Ba3Au2Zn2P4 in P-3m1, P = 8 GPa
functional: PET-OMat-S (machine-learned potential)
volume per atom: 22 Å3/atom

LiBiO2 in P4/nmm
functional: TPSS
harmonic mean of the directional hole effective masses: 0.335 m₀
median optical transition energy: 4.070 eV

ScRhIn5 in P4/mmm
functional: PET-MAD-S 1.6 (machine-learned potential)
remark: without LO-TO splitting
highest optical phonon frequency at Γ: 192 cm-1

PtPd2Ni6 in C2/m
functional: MACE-MPA-0 (machine-learned potential)
volume per atom: 13 Å3/atom